Computed values

Calculations on orthorhombic Al2BAs3 (Imm2, orthorhombic) with HSE06 yield a calculated smallest valence-to-conduction band gap at the same k-point of 1.785 eV.
Calculations on C substituting for As (next to 2 B) in InGaBAs3 (Imm2) (1 in 15) with PBEsol yield an energy of substitution of 1.73 eV.
With r2SCAN, we obtain for Cu_Mn in tetragonal ScMnPd6 (P4/mmm, tetragonal) (1/4 substitution) a near-Fermi-level density of states (DOS, window half-width ≈ 0.4 eV) of 0.779 states/eV per atom, an electron spin polarization in an energy window around E_F of -6.38 %, a net magnetic moment of the simulation cell (spin only) of 14.28 Bohr magnetons and a maximum atom-resolved spin moment of 4.188 Bohr magnetons.
Calculations on As_S (site 5 of 6) in monoclinic NaP2SbS6 (P21, monoclinic) (1/24 substitution) with DD-r²SCANH yield a calculated energy of the lowest unoccupied state relative to the highest occupied state of 2.080 eV, a net magnetic moment of the simulation cell (spin only) of 1 Bohr magnetons and a maximum atom-resolved spin moment of 0.375 Bohr magnetons.
Calculations on a (101) film of SrNi4Sn2 (about 8 Å thick) with rev-vdW-DF2 yield a work function Φ of 3.95 eV.
With vdW-DF3-opt1, we obtain for tetragonal BaInAlTe4(101) surface (P4/nbm, tetragonal) (8.1 Å thick film) (remark: doubtful: it includes the strain energy of another functional's geometry) a surface formation energy of 0.52 J/m².
Calculations on a neutral Cu vacancy (3-fold site) in MnCu2TeO6 (R3) (40-atom cell) with LDA yield a net magnetic moment of the simulation cell (spin only) of 5 Bohr magnetons and a maximum atom-resolved spin moment of 2.374 Bohr magnetons.
Calculations on Pb_Ga (site 2 of 3) in rhombohedral MnGa (R-3m, rhombohedral) (1/13 substitution) with HSE06 (remark: doubtful: it includes the strain energy of another functional's geometry) yield an energy of substitution of 0.90 eV.
Calculations on WRh2 (I41/amd) with r²SCAN+SOC yield a near-Fermi-level density of states (DOS, window half-width ≈ 0.4 eV) of 0.728 states/eV per atom.
With HSE06, we obtain for Va_In^{0} in tetragonal ordered In0.4Ga0.6Sb (I-4m2, tetragonal) (30-site supercell, all Δμ = 0 relative to the elemental phases) (remark: doubtful: it includes the strain energy of another functional's geometry) an E_form of 2.83 eV.
With HSE06, we obtain for Va_Pt^{0} (site 2 of 2) in rhombohedral Ca4Pt3 (R-3m, rhombohedral) (periodic cell with 28 atoms) a near-Fermi-level density of states (DOS, window half-width ≈ 0.4 eV) of 0.342 states/eV per atom.
With LDA, we obtain for monoclinic Mg2HfO4(100) surface (C2/m, monoclinic) (15.8 Å thick film) a calculated smallest valence-to-conduction band gap at the same k-point of 3.934 eV.
Calculations on monoclinic MnPt2Se6 (C2/m, monoclinic) with PBEsol+U+SOC yield a calculated band-gap energy of 0.00 eV.
Calculations on BiAl2BO6 (C2) with LDA (remark: doubtful: it includes the strain energy of another functional's geometry) yield an energy relative to the composition-weighted average of BiB3O6 and BiAl3O6 in their C2 forms of 3.259 meV atom⁻¹.
With r²SCAN+SOC, we obtain for monoclinic Sc2Ta3C4 (C2/m, monoclinic) (remark: doubtful: it includes the strain energy of another functional's geometry) a heat of formation of -0.85 eV atom⁻¹.
With HSE06, we obtain for tetragonal KAcCl4 (P4/mmm, tetragonal) a lattice parameter a of 4.995 Å and a lattice constant c of 7.462 Å.
With N12, we obtain for a neutral Ta vacancy (site 1 of 2) in ZrTa3C4 (Pmmm) (32-atom cell, from the pure elements) (remark: doubtful: it includes the strain energy of another functional's geometry) an E_form of 5.69 eV.
Calculations on V3GaO8 (Cm) with MS-B86bl yield a maximum atom-resolved spin moment of 0.991 Bohr magnetons.
With LDA, we obtain for tetragonal ScFe4P2 (P42/mnm, tetragonal) a net magnetic moment μ of 0.24 μB/atom.
With PBEsol, we obtain for the (001) surface of FeAuSb4 (P21/c) (12.9 Å film) a work function Φ of 4.22 eV.
Calculations on tetragonal Ti4MnTe4 (I4/m, tetragonal) with MACE-MPA-0 (machine-learned potential) yield a c44 of 40.45 GPa, a highest zone-center phonon frequency of the computed cell of 184.1 cm⁻¹, an energy relative to the composition-weighted average of Ti5Te4 and Mn5Te4 in their I4/m forms of -33.09 meV atom⁻¹ and a Poisson's ratio (Hill) of 0.334.
With r2SCAN, we obtain for Ba_La in tetragonal La2Ir3CoSi4 (P-4m2, tetragonal) (1/6 substitution) an energy of substitution of 1.84 eV.
Calculations on hexagonal V4AuCuC2 (P-6m2, hexagonal) with HSE06 yield a near-Fermi-level density of states (DOS, window half-width ≈ 0.4 eV) of 0.496 states/eV per atom.
Calculations on InSbSe3 (P3m1) with rVV10 yield a V/N of 27.7 Å3/atom.